Simulation summary

According to transition-state theory on HSE06-D3(BJ)//r²SCAN+rVV10 with a ωB97M-V cluster correction, the reaction N-GaMe2* + NH3 + NH3 → N-GaMe(NH2)* + CH4 + NH3 (co-reactant's ligand exchange; following N-H* + GaMe3 → N-GaMe2* + CH4; the grafted Ga is bonded to one N and one NH2 of the surface) on β-Si3N4(0001) terminated with 6.0 NH2 and 6.0 NH groups per nm² (simulation box cross-sectional area: 1.50 nm2) (remark: r2SCAN+rVV10 missed its lab check on barriers) has a log10 surface reaction rate constant (s⁻¹, from the adsorbed state, 100 °C) of -13.7, a log10 surface reaction rate constant (s⁻¹, from the adsorbed state, 200 °C) of -8.6, a log10 surface reaction rate constant (s⁻¹, from the adsorbed state, 300 °C) of -5.2 and a log10 surface reaction rate constant (s⁻¹, from the adsorbed state, 400 °C) of -2.8. According to r²SCAN, an O atom (bonded to 3 In and 1 Zn; 2.80 Å from the defect) at interstitial H (charge -1; as H on metal; nearest metals Ga at 1.6 Å, In at 2.9 Å, In at 3.1 Å, Zn at 3.2 Å and In at 3.3 Å) in amorphous In-Ga-Zn oxide (In:Ga:Zn = 10:1:1) (remark: not checked against measurements; a learned potential made the glass; the structure isn't a minimum in HSE06; usually not the lowest form at this charge; without the cell's charged background, about 0.2 eV higher per unit of positive charge; with the core hole its sign may differ) has a ΔE_B(O 1s, initial state) with respect to the pristine-film O average of 0.30 eV and an initial-state O 1s core-level binding energy shift relative to the same atom in the defect-free structure of 0.03 eV. At the RPBE on r²SCAN geometries level, Pt replacing Ir (Pt_Ir) in orthorhombic iridium monosilicide (IrSi) (space group #62) (remark: not checked against measurements) shows a solution energy of Pt relative to bulk Pt and bulk Ir of -0.29 eV. At the harmonic transition-state theory on optB88-vdW//rev-vdW-DF2 level, the surface reaction SiH4* → SiH3* + H* over CoSi(100) (Co/Si termination) at an iPr-dad coverage of 0.6 per nm² (1.56 nm² cell, iPr-dad: 1,4-diisopropyl-1,4-diazabutadiene) (remark: the same calculation in rev-vdW-DF2 missed its lab check on clean surfaces' barriers; an adsorbed state may be short-lived; the saddle has no imaginary mode on a rigid slab; the saddle is mainly another motion than the bond's breaking) shows a log10 k_fwd (s⁻¹) at 200 °C of 10.9, a log10 k_fwd (s⁻¹) at 300 °C of 11.1 and a log10 k_fwd (s⁻¹) at 400 °C of 11.2. At the r²SCAN+rVV10 level, one F atom on free-standing graphene with a single C vacancy whose 3 rim atoms are replaced by N (at the transition state for passing through) shows a M_tot (spin) of 0.00 μB. According to r²SCAN, an added La atom in a-NbN (inserted into the largest voids, then relaxed, average over sites) (remark: this method missed its lab check; a learned potential made the glass; other atoms move most in some hops; single hops understate the barrier to diffusion) has a min E_m (single hop) of 1.78 eV. At the rev-vdW-DF2 level, dissociation of adsorbed CH3CCH2 into CH2CCH2* and H* on Al-terminated NiAl(100) (remark: this method missed its lab check) shows a reaction barrier measured from the adsorbed reactant of 0.96 eV. According to HISS, a vacant P site (Va_P) in zinc blende gallium phosphide (total magnetization (μB): 0 for q = +1, 1 for q = 0) (remark: one charge is never the lowest (negative U)) has a generalized coordinate change ΔQ, charge states +1/0 of 7.74 amu^½ Å and a largest shift in atomic position between the relaxed +1 and 0 charge states of 0.66 Å. At the BEEF-vdW on rev-vdW-DF2 geometries level, an ordered monolayer of the carboxylic acid C9H18O2 (R-COOH → RCOO* + ½ H2, R = octyl) on bare Pd(111) (remark: not checked against measurements; r2SCAN+rVV10's magnetism here may be an artefact; a small difference, which magnifies errors) shows an incremental reaction energy per added molecule (3.81 → 4.36 nm⁻², negative if exothermic) of -0.2 eV and an incremental reaction energy per added molecule (4.36 → 5.09 nm⁻², negative if exothermic) of 0.3 eV. According to HSE, a Si dangling bond (backed by three Si, a model of the Pb1 centre) with added H near the interface of Si(001)/SiO2 interface, model 2 (1.1 Å deep in Si, measured from interface 2) (remark: one site in one model) has a net spin magnetic moment in charge state 0 of 0.00 μB. At the r²SCAN level, La dissolved in tetragonal N5Ta4 (space group #87) (element-rich limits at μ_i = μ_i(pure element) or where a vacancy formation energy reaches zero, other compounds neglected) (remark: not checked against measurements; this route is in doubt) shows an activation energy for interstitial diffusion at equilibrium under Ta-rich conditions, referenced to the most stable site of 5.25 eV and an activation energy for interstitial diffusion at equilibrium under N-rich conditions, referenced to the most stable site of 7.21 eV. At the HSE06 on r²SCAN geometries level, an In atom (neighbours O at 2.08, 2.25, 2.26, 2.27 and 2.29 Å; H at 1.97 Å; nearest metal Zn at 2.91 Å; 1.97 Å from the defect) at an O vacancy holding one H (charge -1; as H on metal; the missing O was bonded to 3 In and 1 Zn; nearest metals In at 2.0 Å, In at 2.1 Å, Zn at 2.4 Å, Zn at 3.2 Å and Zn at 3.2 Å) in non-crystalline In–Ga–Zn oxide with [In]:[Ga]:[Zn] = 2:1:3 (remark: such values missed their lab check, which had only other elements; a learned potential made the glass; it may ionize in a larger cell; metals trap two of the electrons, and in HSE06 such forms are almost never as stable as charge +1; includes a lasting rearrangement of the glass) shows a C_Q (e²qQ/h) of ¹¹⁵In of -162 MHz and a η (EFG) of 0.26.